First-principles data

orthorhombic Pca21 HfO2 in which La takes 12.5% of the metal sites by filling one adjacent metal plane after another normal to the a axis and 3.12% of the O atoms are removed to balance the charge, stress-free, Hf28La4O62 cell, single domain, axis 1 the long one and 3 along the polarization as counted from fluorite by DFT (LDA) (remark: not checked against measurements) => elastic constant C44 74 GPa, elastic constant C55 74 GPa, elastic constant C66 99 GPa
β-Si3N4(0001) with surface densities of 6.0 nm⁻² for NH2 and 6.0 nm⁻² for NH, band of the antisymmetric N-H stretch of NH2 bonded to Hf (the lower in wavenumber of 2 such; one mode per cell) at the reacting site after the step N-HfCl2(NH2)* + NH3 → N-HfCl(NH2)2* + HCl (earlier: HfCl4 binds at N-H and loses Cl as HCl, then NH3 replaces the grafted group's Cl with NH2, releasing HCl), 1.5 nm² cell by r2SCAN+rVV10 (remark: the product may have lower forms) => mean length of the stretching bonds 1.019 Å, Cartesian force constant between the bond's two atoms (along the bond) 39.7 eV/Å²
a-In-Ga-O (cation ratio In:Ga = 1:5), Ga atom (bonded to 5 O; 3.69 Å from the defect) at an O vacancy (charge +2; the missing O was bonded to 3 Ga; nearest metals Ga at 1.8 Å, Ga at 1.9 Å, Ga at 3.3 Å, Ga at 3.5 Å and Ga at 3.6 Å) by DFT (r2SCAN) (remark: such values missed their lab check; a learned potential made the glass; includes a lasting rearrangement of the glass) => quadrupole coupling C_Q of ⁷¹Ga 21.8 MHz, field-gradient asymmetry η 0.32
initially bare α-Al2O3(1-102), after replacing 4.1 O per nm² by S, reaction O(surface) + 1/2 S2(g) → S(surface) + 1/2 O2(g), 1.22 nm² cell by r2SCAN+rVV10 (remark: not checked against measurements) => mean reaction energy (from zero up to this coverage) 2.38 eV
Co(CO)4 adsorbed on the CH3-precovered (4.4 nm⁻²), Al/Co-terminated CoAl(110) surface, 0.91 nm² cell by rev-vdW-DF2 (remark: this method missed its lab check on clean surfaces; the layer rearranges into a higher form than its reference, and a lower one may exist; a pose with a barely broken bond is lower; an adsorbed state may be short-lived; it may split as it lands) => adsorption energy (negative if bound) -3.28 eV, change in adsorption energy from the clean surface (positive if weaker) 0.62 eV
Ir(cyclo[CH2CHCHCHCHCH])(EtCp) adsorbed on Ir(100) by rev-vdW-DF2 (remark: an adsorbate's ring lies on the surface, and has nearly left its metal) => shortest bond from adsorbate Ir to surface Ir 2.46 Å, shortest bond from adsorbate C to surface Ir 2.13 Å, longest C-C bond length within the adsorbate 1.54 Å, longest Ir-C bond length within the adsorbate 2.24 Å
clean Ti(0001), O atom (bonded to 6 Ti of the surface) of reacted Mo(CO)6 (split into C4MoO4 (on Ti), C (on Ti), O (on Ti) and CO (on Ti)), coverage 0.84 per nm² by PBEsol ΔSCF on r2SCAN+rVV10 geometries (remark: not checked against measurements; other products may be lower) => core-level O 1s binding-energy shift (relative to O bonded to C in gaseous hexacarbonylmolybdenum, after adding the adsorbate-free surface's work function) -3.24 eV
near-interfacial H_i defect in an a-HfO2/a-Al2O3 stack, 1.1 Å into the amorphous Al2O3 from interface 1, bonded to 1 O at charge +1, bonded to 1 Al + 1 Hf at charge -1 by hybrid DFT (HSE06) (remark: one site in one model; a metastable level; this method missed its lab check) => transition level above valence band of amorphous HfO2 (0/-1) 2.03 eV, transition level below conduction band of amorphous HfO2 (0/-1) 3.53 eV, transition level above valence band of amorphous Al2O3 (0/-1) 2.14 eV, transition level below conduction band of amorphous Al2O3 (0/-1) 3.30 eV
GaN(10-10) (clean surface), O atom (in CHO2; bonded to C, and to Ga of the surface; one of 2 alike) of reacted HCOOH (split into CHO2 (on Ga) and H (on N)), coverage 1.01 per nm² by HSE06 ΔSCF on r2SCAN+rVV10 geometries (remark: not checked against measurements; other products may be lower) => core-level O 1s binding-energy shift (relative to O bonded to C in gaseous HCOOH) -1.22 eV
clean Cu(111), band of the C-C stretch of CH bonded to two C and Ru (the lower in wavenumber of 2 such; one mode per cell) at the reacting site after the step RuCp2 → Ru(C5H5)* + C5H5*, 0.9 nm² cell by DFT (PBEsol) (remark: not checked against measurements; the product may have lower forms) => infrared intensity (per cell, field normal to the surface) 9.5 km/mol
amorphous oxide with a metal composition of In:Ga:Zn = 3:2:1, O atom (neighbours Ga at 1.82 Å (which has 4 O), Zn at 1.95 Å (4 O), In at 2.10 Å (6 O); 3.83 Å from the defect) at an O vacancy holding one H (charge -1; as H on metal; the missing O was bonded to 1 In and 2 Ga; nearest metals Ga at 1.8 Å, In at 2.4 Å, Ga at 2.8 Å, In at 3.4 Å and Ga at 3.5 Å) by LAK on r2SCAN geometries (remark: such values missed their lab check; a learned potential made the glass; it may ionize in a larger cell; metals trap two of the electrons, and in HSE06 such forms are almost never as stable as charge +1) => quadrupole coupling C_Q of ¹⁷O 4.29 MHz, field-gradient asymmetry η 0.48
atomic iodine on Ru(0001) at a preadsorbed ethylbenzene coverage of 1.3 nm⁻², 1.59 nm² cell, PhEt: ethylbenzene by r2SCAN+rVV10//rev-vdW-DF2 (remark: the same calculation in rev-vdW-DF2 missed its lab check on clean surfaces) => adsorption energy (negative if bound) -3.74 eV